crystal	space group	theory	heat of formation [eV atom⁻¹]
hexagonal Ca2In	P63/mmc, hexagonal	DFT (r2SCAN)	-0.4